Calculated properties

## MoCl4 adsorbed on the CH3-precovered Si-terminated Mo3Si(110) surface (7.4 CH3/nm²), 1.35 nm² cell
RPBE//rev-vdW-DF2 results
remark: the same calculation in rev-vdW-DF2 missed its lab check on clean surfaces; it may split as it lands; the layer has a lower arrangement that the search missed; it binds differently on the clean surface
E_ads − E_ads(clean surface), positive if weaker: 1.66 eV

## the aqueous cleavage of the Si-Ge bond of Si(OH)2F-GeH3 (a cluster model of SiGe) by HF, 3 further explicit waters, etchant at 1 mol/L, associative path
LC-ωPBE-D3(BJ)/SMD//B3LYP-D4 results
remark: this method missed its lab check; the change with temperature is unreliable; ωB97M-V's barriers for Ge and SiGe are far above those from measured etch rates
log10 k (Eyring, per bond, k in s⁻¹, 80 °C, 1 M etchant): -0.3

## amorphous oxide with a metal composition of In:Ga:Zn = 3:2:1, O atom (bonded to 1 In and 2 Ga; 2.77 Å from the defect) at an O vacancy (charge 0; the missing O was bonded to 2 In and 1 Ga; nearest metals In at 1.7 Å, In at 1.9 Å, Ga at 2.6 Å, Ga at 3.1 Å and Ga at 3.4 Å)
r2SCAN results
remark: such values missed their lab check; a learned potential made the glass
¹⁷O C_Q: 5.89 MHz
electric field gradient asymmetry parameter: 0.50

## free-standing (111) slab of monoclinic (P21/c) HfO2 with 6 cation layers, bare, doped with 1 Ti for Hf per 49 Å² cell, dopants in the outermost cation layer
r²SCAN+rVV10 results
remark: not checked against measurements
avg. effective CN of Ti: 3.8
mean titanium bond length ⟨d⟩: 1.862 angstrom
mean Bader charge qB of titanium: 2.26 e
mean Δ(bond vector) far from dopants: 0.01 angstrom

## the aqueous cleavage of the Si-O bond of SiF3-OSiH3 (a cluster model of SiO2) by HF, 2 further explicit waters, etchant at 1 mol/L, associative path
LC-ωPBE-D3(BJ)/SMD//B3LYP-D4 results
remark: this method missed its lab check
activation free energy at 25 °C (largest rise from the reactants or any earlier minimum): 49.5 kJ mol⁻¹
log10 k (Eyring, per bond, k in s⁻¹, 25 °C, 1 M etchant): 4.1

## a-SiO2 terminated by OH at an areal density of 4.1 nm⁻², band of the bend of OH bonded to Si (mixed with the Si-O stretch of OH bonded to Si; the lower in wavenumber of 2 such; one mode per cell) at the reacting site after the step O-H* + SiMe3(NMe2) → O-SiMe2(NMe2)* + CH4, 1.5 nm² cell
r²SCAN+rVV10 results
remark: not checked against measurements; one small patch, and a learned potential made the glass; noisy force constants; the product may have lower forms
infrared band strength per cell for out-of-plane polarisation: 9.8 km/mol

## platinum cluster (n = 2) on a bare InP(110) substrate, lowest form found, including any reaction with the surface
HSE06+D3(BJ)//r²SCAN+rVV10 results
remark: the same calculation in r2SCAN+rVV10 missed its lab check; an atom lies within the surface; may include a change of the surface itself; it reacts with the surface, and a lower structure may well be missing
energy gain per atom on clustering of isolated adatoms (positive if clustering is favorable): 0.18 eV

## one Nb atom on free-standing monolayer 1T-SnS2 with one S vacancy in the upper face
rev-vdW-DF2 on r²SCAN+rVV10 geometries results
remark: not checked against measurements; may not be converged
ΔE‡ for passage through the sheet from the most stable site: 2.90 eV

## nitrided SiO2 on the polar faces of 4H-SiC, C atom (bonded to 1 H at 1.11 Å and 3 Si at 1.84 to 1.88 Å; bonded to the added H; 1.1 Å into the 4H-SiC from the interface at the C face (000-1) of 4H-SiC) at interstitial H (charge -1; 2.1 Å into the 4H-SiC from the interface at the C face (000-1) of 4H-SiC) in a stack
r²SCAN ΔSCF on HSE06 geometries results
remark: atoms' shifts narrowly missed their lab check; one small model of the interface
C 1s core-level shift relative to the same atom in the defect-free structure: -2.79 eV

## AlMo3 (Pm-3n, no. 223), vanadium incorporated on the aluminum sublattice, rich limits set by the pure elements or spontaneous vacancies, ignoring other compounds
PBEsol on r²SCAN geometries results
remark: not checked against measurements
V impurity formation energy in the Mo-rich limit, referenced to bulk V: 0.21 eV
V impurity formation energy in the Al-rich limit, referenced to bulk V: 1.16 eV

## gas-phase reaction MoCp2 + Si(OOH)(OSiH3)3 → MoH(OOSi(OSiH3)3)Cp2, second reactant: a molecular model of a hydroperoxide; surface modeled: silica
transition-state theory with Eckart tunneling on ωB97M-V//ωB97X-D3(BJ) results
remark: not checked against measurements; needs a change of spin, so may be far slower; another path, which needs no crossing of spins, may set the rate
common logarithm of the limiting high-pressure second-order rate constant in cm³/(molecule·s) at 100 °C via the singlet pathway: -20.6
common logarithm of the limiting high-pressure second-order rate constant in cm³/(molecule·s) at 200 °C via the singlet pathway: -20.0
common logarithm of the limiting high-pressure second-order rate constant in cm³/(molecule·s) at 300 °C via the singlet pathway: -19.6
common logarithm of the limiting high-pressure second-order rate constant in cm³/(molecule·s) at 400 °C via the singlet pathway: -19.3

## 4H-SiC (P63mc, no. 186), complex formed by phosphorus incorporated on the carbon sublattice and an oxygen interstitial defect, 4H polytype, charge 0, spin 1/2, on the quasi-cubic site of C, about C1 symmetry, nucleus: C with 4 Si at 1.84 to 1.89 Å, 1.87 Å from the atom with the most spin
r²SCAN on HSE06 geometries results
remark: this charge is never the stable one; probably depends on the cell's size; sensitive to the k-mesh
net spin within the atom's Voronoi cell: 0.025 electrons